Calculated properties

formula & space group & functional & formation energy [eV/atom] \\
\hline
monoclinic Cd₄SSeTe₂ & Pm & SevenNet-0 (machine-learned potential) & -0.5 \\